Compound & Symmetry & System & Functional & Remark & Result \\
\hline
C & Fd$\bar{3}$m & Fe in an interstitial position, 1E20 defects/cc, defect charge -2, free-carrier scattering off & r2SCAN + T-matrix and Boltzmann transport & this method missed its lab check on dopants that give free carriers & phonon thermal conductivity at room temperature with mean free paths limited to 20 nm by boundary scattering 52.1 W m-1 K-1; phonon thermal conductivity at room temperature with mean free paths limited to 100 nm by boundary scattering 111 W m-1 K-1; phonon thermal conductivity at room temperature with mean free paths limited to 1000 nm by boundary scattering 183 W m-1 K-1 \\
4H-SiC & - & substitutional vanadium on the Si site, 4H structure, k site of the Si sublattice, defect charge +1, 1e20 defects per cm³, phonon-carrier scattering excluded, isotropic average & r2SCAN + T-matrix and Boltzmann transport & this method missed its lab check on dopants that give free carriers; the defect's scattering is probably a little low & phonon thermal conductivity at room temperature with mean free paths limited to 20 nm by boundary scattering 26.0 W m-1 K-1; phonon thermal conductivity at room temperature with mean free paths limited to 100 nm by boundary scattering 58.3 W m-1 K-1; phonon thermal conductivity at room temperature with mean free paths limited to 1000 nm by boundary scattering 120 W m-1 K-1 \\
monoclinic ZrO$_2$ & P2$_1$/c & substitutional B on the Zr site, charge -1, B relaxed off the site, like an interstitial beside a vacancy, no free-carrier scattering, 1e20 defects/cm³, axes a < b < c & r2SCAN + T-matrix and Boltzmann transport & this method missed its lab check on dopants that give free carriers; the defect's scattering is probably a little low; the host's anharmonic force constants fit less well than usual & lattice thermal conductivity along the a axis at room temperature 8.23 W m-1 K-1; κ$_{ph}$ (∥ b, T = 300 K) 9.45 W m-1 K-1; lattice thermal conductivity κ$_L$ along c* at room temperature 7.41 W m-1 K-1 \\
MgO & - & substitutional P on the Mg site, 1E20 defects/cc, defect charge +1, free-carrier scattering off & r2SCAN + T-matrix and Boltzmann transport & this method missed its lab check on dopants that give free carriers; the defect's scattering is probably a little low & κ$_L$ (300 K, defect IFC perturbation only) 40.2 W m-1 K-1 \\
zinc-blende GeSi & - & Cu in an interstitial position, ordered model, q = +1, n$_{def}$ = 1×10²⁰ cm⁻³, without phonon-carrier scattering & r2SCAN + T-matrix and Boltzmann transport & this method missed its lab check on dopants that give free carriers; the real, disordered material conducts heat much less well; rough, as an atom is too loosely held to be harmonic & phonon thermal conductivity at room temperature with mean free paths limited to 20 nm by boundary scattering 8.30 W m-1 K-1; phonon thermal conductivity at room temperature with mean free paths limited to 100 nm by boundary scattering 17.6 W m-1 K-1; phonon thermal conductivity at room temperature with mean free paths limited to 1000 nm by boundary scattering 29.7 W m-1 K-1 \\
AlN & - & substitutional Br on the N site, direction-averaged, defect charge +2, carrier-phonon scattering not included & r2SCAN + T-matrix and Boltzmann transport & this method missed its lab check on dopants that give free carriers; the defect's scattering is probably a little low & k$_L$ (300 K, defect conc. 1e17 cm⁻³) 343 W m-1 K-1; phononic thermal conductivity at room temperature with 1 × 10¹⁸ defects per cubic centimeter 330 W m-1 K-1; lattice heat conductivity for 1 × 10¹⁹ defects per cubic centimeter at room temperature 261 W m-1 K-1; κ$_{ph}$ (T = 300 K, N$_{def}$ = 1 × 10²⁰ cm⁻³) 126 W m-1 K-1; κ$_L$ at room temperature with 1 × 10²¹ defects/cm³ 42.0 W m-1 K-1 \\
Si & - & Ar in an interstitial position, charge-neutral & r2SCAN + T-matrix and Boltzmann transport & this method missed its lab check & k$_L$ (300 K, defect conc. 1e17 cm⁻³) 165 W m-1 K-1; phononic thermal conductivity at room temperature with 1 × 10¹⁸ defects per cubic centimeter 162 W m-1 K-1; lattice heat conductivity for 1 × 10¹⁹ defects per cubic centimeter at room temperature 143 W m-1 K-1; κ$_{ph}$ (T = 300 K, N$_{def}$ = 1 × 10²⁰ cm⁻³) 86.5 W m-1 K-1; κ$_L$ at room temperature with 1 × 10²¹ defects/cm³ 35.5 W m-1 K-1 \\
InAs & - & substitutional Zn on the In site, 1E20 defects/cc, defect charge -1, free-carrier scattering off & r2SCAN + T-matrix and Boltzmann transport & this method missed its lab check on dopants that give free carriers; the change in the bonds probably reaches beyond the atoms calculated; the host's gap nearly or wholly closes in this functional & lattice thermal conductivity at room temperature with defect scattering from the mass difference only 21.6 W m-1 K-1 \\